{"compound": "a-InGaZnO (In:Ga:Zn = 1:1:4)", "system": "Zn atom (bonded to 4 O; 2.64 Å from the defect) at interstitial H (charge -1; as a hydroxyl; nearest metals Ga at 2.5 Å, Zn at 2.6 Å, Zn at 2.6 Å, In at 2.6 Å and Zn at 2.7 Å)", "method": "r²SCAN", "remark": "such values missed their lab check; a learned potential made the glass; it may ionize in a larger cell; metals trap two of the electrons, and in HSE06 such forms are almost never as stable as charge +1; the sign means little, as η is near 1", "⁶⁷Zn quadrupolar coupling constant C_Q [MHz]": 23.9, "electric-field-gradient (EFG) asymmetry η": 0.96}
{"compound": "amorphous Al2O3 with 7.2 OH per nm²", "system": "reaction [CH3S]* + MoO2Cl2 → Cl* + [CH3S]MoO2Cl at a full inhibitor layer of methanethiol (bound by MeSH + OH* → CH3S* + H2O; 4.5 per nm²), 1.11 nm² cell, gas at 10 Pa", "method": "transition-state theory on optB88-vdW//r2SCAN+rVV10", "remark": "not checked against measurements; an unconfirmed saddle; one patch of a glass that a learned potential made; the slab has a lower form; with estimated vibrations", "base-10 logarithm of the per-site net rate in s⁻¹ at 250 °C, assuming no competing reactions": 2.4, "base-10 logarithm of the per-site net rate in s⁻¹ at 400 °C, assuming no competing reactions": 1.8, "base-10 logarithm of the per-site net rate in s⁻¹ at 550 °C, assuming no competing reactions": 1.5}